Calculated properties

monoclinic InCa2SbAs (P2_1/m, no. 11) was studied in r2SCAN+rVV10, where its mean Bader basin volume (Ca) equals 15.1 Å³, its mean Bader basin volume (In) equals 25.1 Å³, its mean Bader basin volume (Sb) equals 40.0 Å³ and its mean Bader basin volume (As) equals 40.8 Å³.